- BaCaSi [Pnma], (101) surface: r2SCAN surface energy 0.58 J/m2
- Sr3Au4Ge4 [#71]: r2SCAN with the coupling to phonons Sommerfeld coefficient γ in r2SCAN 18.65 mJ/(mol K²)
- ScGe2 [Cmcm], (010) surface: r2SCAN+rVV10 surface energy 1.34 J/m2
- Bi8CoIn7O24 [#1], spin-restricted: r2SCANh computed band gap 3.25 eV
- Sc6SbSe3 [P21/m]: r2SCAN shear modulus 34 GPa, Young's modulus 87 GPa
- YbZn2 [Imma], (011) surface: RPBE (remark: relaxed again to a volume 10% larger than its try's) adsorption energy of C by RPBE 2.67 eV
- Sc5Si2Sb2 [#64]: r2SCAN+rVV10 computed band gap 0.00 eV
- Bi3B5O12 (001) surface [#62]: r2SCAN+rVV10 surface energy 0.57 J/m2